DFT-HSE06 run on monoclinic W2P3 (C2/m), As_P defect (site 1 of 3), 1 out of 18 finished: density of states within about 0.4 eV of the Fermi level = 0.245 states/eV per atom
DFT-r2SCAN run on tetragonal Cu2ZnAsS4 (I-42m), P_S defect, 1 out of 16 finished: density of states within about 0.4 eV of the Fermi level = 0.277 states/eV per atom
HSE12 run on beta-cobalt monoaluminide finished: density of states within about 0.4 eV of the Fermi level = 0.211 states/eV per atom
DFT-HSE06 run on Hf2ZrN (Cmmm), B substituting for N, 1 in 9 finished: density of states within about 0.4 eV of the Fermi level = 0.417 states/eV per atom
HSEsol run on monoclinic Pd4Ag2Cu3 (C2/m), neutral V_Ag defect, 36-atom supercell finished: density of states within about 0.4 eV of the Fermi level = 0.314 states/eV per atom
DFT-HSE06 run on hexagonal Zr3Co2Ga4 (P-6), Ir_Co defect (next to 3 Ga and 6 Zr), 1 out of 6 finished: density of states within about 0.4 eV of the Fermi level = 0.339 states/eV per atom
DFT-PBEsol run on monoclinic TaNb2W8 (C2/m) finished: density of states within about 0.4 eV of the Fermi level = 0.433 states/eV per atom, shear modulus (Hill average) = 129.4 GPa, Young's modulus (Hill average) = 337.3 GPa, Poisson's ratio (Hill average) = 0.303, longitudinal speed of sound in a polycrystal = 5.157 km/s, transverse speed of sound in a polycrystal = 2.741 km/s
BLYP run on orthorhombic Sr2Ni4Ga3Sn (C222), Zn_Ni defect (site 2 of 3), 1 out of 12 finished: density of states within about 0.4 eV of the Fermi level = 0.593 states/eV per atom
rVV10 run on TaSe2 (P-6m2) finished: density of states within about 0.4 eV of the Fermi level = 0.677 states/eV per atom
HSE03 run on ZrMoN2 (R-3) finished: density of states within about 0.4 eV of the Fermi level = 0.252 states/eV per atom
DFT-HSE06 run on PdTe5 (P2/m), Pb substituting for Pd, 1 in 4 finished: density of states within about 0.4 eV of the Fermi level = 0.373 states/eV per atom
r2SCAN+SOC run on trigonal VMoC (P3m1), neutral Vac_Mo defect, 27-atom supercell finished: density of states within about 0.4 eV of the Fermi level = 0.517 states/eV per atom
DFT-r2SCAN run on Sc6Ag5Cu (Immm), neutral Ag vacancy (next to 6 Ag and 8 Sc), 24-atom cell finished: density of states within about 0.4 eV of the Fermi level = 0.859 states/eV per atom
r2SCAN+rVV10 run on Fe2Ni7 (P-31m) finished: density of states within about 0.4 eV of the Fermi level = 0.895 states/eV per atom, spin polarisation near the Fermi level = -64.45 %, largest spin moment on one atom = 2.998 μB
DFT-r2SCAN run on hexagonal RuCo4Cu9 (P-6m2), Rh_Co defect (site 1 of 2), doped with 25% rhodium finished: density of states within about 0.4 eV of the Fermi level = 0.627 states/eV per atom, spin polarisation near the Fermi level = -29.67 %, net spin moment of the cell = 6.452 μB, largest spin moment on one atom = 1.903 μB
BEEF-vdW run on rhombohedral MnFe3Si4 (R3) finished: density of states within about 0.4 eV of the Fermi level = 0.814 states/eV per atom, spin polarisation near the Fermi level = -11.94 %, largest spin moment on one atom = 0.611 μB
vdW-DF3-opt2 run on orthorhombic Zr2Ir3Ni3 (Pmmm), Cu_Ni defect (next to 6 Ir, 2 Ni and 4 Zr), 1 out of 12 finished: density of states within about 0.4 eV of the Fermi level = 0.786 states/eV per atom
DFT-HSE06 run on tetragonal Ba7BiSb2O2 (I4/mmm), neutral H_i defect, 24-atom supercell finished: density of states within about 0.4 eV of the Fermi level = 0.268 states/eV per atom
DFT-HSE06 run on IrIn2O6 (Pnnm), neutral O vacancy (next to 1 Ir), 36-atom cell (remark: doubtful: the run may have ended in a false, metastable or unconverged electronic or spin state) finished: density of states within about 0.4 eV of the Fermi level = 0.208 states/eV per atom
rev-vdW-DF2 run on trigonal Hf6BGe2 (P31m), W_Hf defect (14-fold site), 1 out of 18 finished: density of states within about 0.4 eV of the Fermi level = 0.501 states/eV per atom
OFR2 run on W2TiSi2C5 (P3m1), neutral W vacancy (site 1 of 2), 40-atom cell finished: density of states within about 0.4 eV of the Fermi level = 0.357 states/eV per atom
DFT-PBEsol run on hexagonal YRh3Sn2 (P6mm), Zn_Sn defect, 1 out of 12 finished: density of states within about 0.4 eV of the Fermi level = 0.397 states/eV per atom
MVS run on hexagonal ordered Hf2Se0.5S0.5 (P-6m2), neutral O_i defect, 24-atom supercell finished: density of states within about 0.4 eV of the Fermi level = 0.393 states/eV per atom
DFT (LDA) run on trigonal Y2Pd6P3 (P31m), neutral Y_Pd defect (3-fold site), 33-atom supercell finished: density of states within about 0.4 eV of the Fermi level = 0.444 states/eV per atom
r2SCAN+rVV10 run on CoPtGe2 (P21/m), Au substituting for Co, 1 in 8 finished: density of states within about 0.4 eV of the Fermi level = 0.294 states/eV per atom
r2SCAN+D3(BJ) run on tetragonal MoRh6Ga (P4/mmm) finished: density of states within about 0.4 eV of the Fermi level = 0.663 states/eV per atom
HSE12 run on orthorhombic La4PdAg3 (Pmm2), neutral La_i defect, 32-atom supercell finished: density of states within about 0.4 eV of the Fermi level = 0.690 states/eV per atom
DFT-r2SCAN run on cubic ordered Nb3Al0.5Ga0.5 (Pm-3) finished: density of states within about 0.4 eV of the Fermi level = 1.190 states/eV per atom, energy of mixing from Nb3Al and Nb3Ga in the Pm-3n structure = -4.077 meV/atom
MVS run on tetragonal Au8Cu (I4/mmm), neutral O_i defect, 27-atom supercell finished: density of states within about 0.4 eV of the Fermi level = 0.237 states/eV per atom
DFT-HSE06 run on Ge10SiC (Cm), neutral Ge vacancy (site 4 of 10), 36-atom cell finished: density of states within about 0.4 eV of the Fermi level = 0.176 states/eV per atom
TM run on Nb4AlC3 MAX phase, Li_Nb defect (3-fold site), doped with 4.17% lithium finished: density of states within about 0.4 eV of the Fermi level = 0.291 states/eV per atom
DFT-r2SCAN run on trigonal Sn7Ge4Si (P3m1), neutral Ge_i defect, 36-atom supercell finished: density of states within about 0.4 eV of the Fermi level = 0.201 states/eV per atom